Ta$_2$ZrC$_3$ (P-3m1); revPBE (remark: doubtful: it includes the strain energy of another functional's geometry); ΔH$_f$ -0.78 eV/atom
Pd$_3$PtSiGe$_3$ (Pm); PBEsol; ΔH$_f$ -0.54 eV/atom
GdCr4Cu3O12 (Immm); PBE+U; ΔH$_f$ -2.02 eV/atom
Ge$_3$HfTi$_2$O$_9$ (P4mm); RPBE (remark: doubtful: it includes the strain energy of another functional's geometry); ΔH$_f$ -2.11 eV/atom